Calculated properties

According to r2SCAN meta-GGA, CaSO4 (I41/a) has an effective static dielectric constant seen by a point charge of 10.1.